First-principles data

At the HSE06 hybrid DFT level, O_C with additional H in the near-interface region of SiO2/4H-SiC(11-20) (2.5 Å deep in the 4H-SiC, measured from interface 1) (remark: one site in one model; this method missed its lab check) shows an isotropic C-13 hyperfine coupling of the atom with the most spin (charge state +2) of 55.2 MHz. According to HSE06 hybrid DFT, C on N's site with added H near the interface of Al2O3 on GaN(0001) (1.5 Å deep in GaN, interface 1, Ga-face (0001) GaN/Al2O3) (remark: one site in one model; its depth differs with its charge; this method missed its lab check) has an isotropic C-13 hyperfine coupling of the atom with the most spin (charge state +3) of 48.3 MHz. According to HSE06 hybrid DFT, a missing Si atom near the Al2O3/4H-SiC(0001) interface (z = 5.9 Å on the 4H-SiC side of interface 1 (Si-face (0001) 4H-SiC against Al2O3), bonded to 4 C atoms) (remark: one site in one model; the defect moves or rebonds away from this site; this method missed its lab check) has an isotropic C-13 hyperfine coupling of the atom with the most spin (charge state +1) of 160.2 MHz.